DFT results

Q: What does HSE06@PBE give for trigonal YInN$_{2}$ (P$\bar{3}$m1, no. 164) (at 6 GPa)?
A: The calculated minimum direct energy gap is 2.095 eV.

Q: What does HSEsol give for monoclinic NaLiMn$_{3}$O$_{6}$ (C2, no. 5)?
A: The calculated energy band gap is 2.12 eV.

Task: estimate the DFT-PBEsol result for tetragonal SrCu$_{2}$Sb$_{2}$ (P4/nmm, no. 129) (+1% (001) biaxial strain, out-of-plane dimension fixed).
Answer: DOS near E$_{F}$ (about ±0.2 eV) 0.309 states/eV per atom, energy relative to the unstrained structure 1.850 meV per atom and mean in-plane normal stress in the tension-positive convention 1.477 GPa

Task: estimate the DFT (LDA) result for rhombohedral InAlAsSb (R3m, no. 160).
Answer: cell volume per atom 27.9 A^3/atom